| Crystal | Space group | Theory | Remark | net spin moment [μ_B/atom] |
|---|---|---|---|---|
| ReGa2Sn | P42/mnm, #136 | DFT-PBE | - | 0.00 |
| SbNS2Cl6 | Immm, #71 | rev-vdW-DF2 | - | 0.00 |
| Li2Ca | P6/mmm, #191 | DFT (r2SCAN) | - | 0.00 |
| Li3RhSi | R3m | r2SCAN+rVV10 | - | 0.00 |
| SrCa4Sb4 | Cmce | r2SCAN+rVV10 | - | 0.00 |
| K2Ni2Sn(CN)4 | Fmm2, #42 | DFT (r2SCAN) | - | 0.00 |
| LiMg2GaS4 | I-4, #82 | HSEsol | - | 0.00 |
| TlPrHgTe3 | Cmcm | r2SCAN+rVV10 | 4f moments left out | 0.00 |
| SbSeI (antimony selenoiodide) | C2/m, #12 | r2SCAN+rVV10 | - | 0.00 |
| MnRuCl6 | R3 | r2SCAN+U+rVV10 | - | 0.00 |
| NbPb8Se | P-3m1, #164 | DFT (r2SCAN) | - | 0.00 |
| Ca2SnS4 | Pnma, #62 | r2SCANh | - | 0.00 |
| CsRuO4 | I41/a, #88 | DFT-PBE | - | 0.17 |
| FeCo3NiAl3 | R-3m, #166 | DFT (r2SCAN) | - | 0.75 |
| CuMo2Cl7 | P21/m, #11 | r2SCAN+rVV10 | - | 0.00 |
| VMn2Zn | Fm-3m | DFT-PBEsol | - | 0.73 |
| LuCoH6 | R-3m, #166 | DFT (r2SCAN) | - | 0.00 |
| VSi2O6 | C2/m, #12 | r2SCAN+rVV10 | the magnetic order is undecided | 0.11 |
| Li5Pt2H12 | C2 | DFT (r2SCAN) | - | 0.00 |
| wolframite-type ScNbO4 | P2/c | DFT (r2SCAN) | - | 0.00 |
| SrGa2Se4 (strontium selenogallate) | I-4, #82 | rev-vdW-DF2 | - | 0.00 |
| HfPtAl | P63mc, #186 | DFT (r2SCAN) | - | 0.00 |
| Fe3Co3Si4 | C2/m, #12 | DFT (r2SCAN) | - | 0.70 |
| SrNb2O6 (strontium metaniobate) | Amm2, #38 | r2SCAN+U | - | 0.00 |